Compound  Symmetry  Case  Functional  Remark  Result
amorphous mixed oxide of indium, gallium and zinc in the atomic proportions 1:2:1  -  Ga atom (with a share of the trapped electrons; neighbours O at 1.86, 1.88 and 1.91 Å; nearest metal In at 2.76 Å; 1.31 Å from the defect) at an O vacancy with one H 3.9 Å away (charge -1; as H on metal; the missing O was bonded to 2 Ga and 1 Zn; the metals nearest to the vacant site are Ga at 1.3 Å, Ga at 2.1 Å, In at 2.1 Å, Ga at 3.3 Å and Ga at 3.4 Å)  r²SCAN  such values missed their lab check; a learned potential made the glass; metals trap two of the electrons, and in HSE06 such forms are almost never as stable as charge +1  quadrupole coupling C_Q of ⁷¹Ga -13.6 MHz; field-gradient asymmetry η 0.64
m-HfO$_{2}$  -  Mg–Nb complex ($\mathrm{Mg_{Hf}}$–$\mathrm{Nb_{Hf}}$), charge -2, spin 1/2, about C1 symmetry, nucleus: Hf with 7 O at 2.05 to 2.25 Å, 3.39 Å from the atom with the most spin  DD-PBE0 on HSE06 geometries  -  net spin on the atom (in its Voronoi cell) 0.007 electrons
fcc Rh(111) / melt-quenched W$_{2}$N (≈ 10 Å) / fcc Rh(111) trilayer  -  E$_{min}$ of 3 small samples, layers bottom to top, close-packed rows parallel, leads mutually aligned  LAK + Landauer transport  the same calculation in r2SCAN missed its lab check on sharp joins of pure metals; a learned potential made the glass  specific resistance 2.89 fΩ m²; mean electron reflection probability 86.6 %; Landauer conductance per area 0.3000 ×10¹⁵ S/m²
2H-Se$_{2}$W  P6$_{3}$/mmc  Re at the W position ($\mathrm{Re_{W}}$), 2H polytype, at the measured lattice, charge -1, atom: W with 6 Se at 2.51 to 2.56 Å, 3.6 Å from the defect  r²SCAN  -  Bader charge of W (ground state) 1.07 e; change in the Bader charge of W (from the perfect crystal) -0.01 e
Ge(100)-(2×1), with one Cl on each dimer atom  -  etch step Br(g) → Br (on the site's own Ge), with none of the surface's bonds parted (the first reaction of Br• near the Ge-Ge dimer bond of (*Ge)2(*GeCl)GeCl), 1.28 nm² cell  rev-vdW-DF2//r2SCAN+rVV10  not checked against measurements; its electronic state is in doubt; without the halogen atom's spin-orbit coupling  reaction energy (from the separated reactants to the product) -1.21 eV
diffusion of Si along the Σ11 (113)[1$\bar{1}$0] symmetric tilt GB in fcc Cu  -  -  r²SCAN  this method missed its lab check  activation energy including any defect formation (along [1-10]) 1.31 eV; activation energy including any defect formation (along [33-2]) 1.71 eV; activation energy in the easiest direction minus the bulk's -0.50 eV; activation energy in the easiest direction minus the bulk's, plus the segregation energy -0.58 eV
Ga-Zn-O in the amorphous phase (Ga:Zn at. ratio 1:2)  -  Zn atom (bonded to 4 O; 3.48 Å from the defect) at an O vacancy with one H 3.9 Å away (charge -1; as H on metal; the missing O was bonded to 4 Zn; the metals nearest to the vacant site are Zn at 1.6 Å, Zn at 1.8 Å, Zn at 1.9 Å, Zn at 2.1 Å and Zn at 2.9 Å)  r²SCAN  not checked against measurements; a learned potential made the glass; it may ionize in a larger cell; metals trap two of the electrons, and in HSE06 such forms are almost never as stable as charge +1; without the cell's charged background, about 0.2 eV higher per unit of positive charge; with the core hole its sign may differ  initial-state Zn 1s binding-energy shift (relative to its element's mean in the defect-free film) 0.14 eV; initial-state Zn 1s binding-energy shift (relative to the same atom without the defect) -0.04 eV
Bi-substituted diamond (Fd-3m, Bi/(Bi+C) = 3.12%, Bi content 5.5×10²¹ cm⁻³)  -  neutral dopants on a regular lattice, r2SCAN cell of the dopant-free crystal, SOC off  TASK on r2SCAN geometries  not checked against measurements; its carriers are neither clearly free nor bound  mean energy of the Bi p level in the valence band (above the valence band edge) -1.82 eV; bottom of the Bi p level in the valence band (above the valence band edge) -2.14 eV; top of the Bi p level in the valence band (above the valence band edge) -1.57 eV; filling of the Bi p level in the valence band 100 %; share on Bi of the Bi p level in the valence band 27 %
(CH3)3CNH2 adsorbed on Rh(111) precovered with 1.9 acac per nm²  -  1.57 nm² cell, acac: acetylacetonate  optB88-vdW//rev-vdW-DF2  the same calculation in rev-vdW-DF2 missed its lab check on clean surfaces  adsorption energy (negative if bound) -1.48 eV
B2H6 adsorbed on bare Ti(0001)  -  coverage 0.84 per nm², reacted: split into BH2 (on Ti), BH3 (on Ti) and H (on Ti), 3 B-H bonds opened  r2SCAN+rVV10  the slab's magnetism is unchecked; the slab's magnetism is probably much exaggerated; some Bader basins are ill defined  net Bader charge on the adsorbate's original atoms -2.76 e
3C-SiC(001)-2×1:H  -  neutral N atom on Si's site, 1.52 nm² supercell  RPBE//r2SCAN+rVV10  r2SCAN+rVV10 missed its lab check; the dopant has lost some of that site's bonds  segregation energy from the ninth atomic layer to the top atomic layer, with that site's H gone to the gas as ½ H2 (negative if favourable) -3.85 eV
Cl loss from Si$_{2}$Cl$_{6}$* to give SiCl$_{2}$SiCl$_{3}$* and Cl* on the Si-terminated (112) facet of tetragonal-phase MoSi$_{2}$ already covered by 6.5 Cl adatoms per nm²  -  supercell area of 1.24 nm²  rev-vdW-DF2  this method missed its lab check on clean surfaces' barriers; the surface itself rearranges; the saddle has no imaginary mode on a rigid slab; the layer rearranges into a higher form than its reference, and a lower one may exist; may include a further rebuilding of the surface; the barrier may be too low, as DFT didn't follow the whole path  activation barrier from the adsorbed reactant 1.81 eV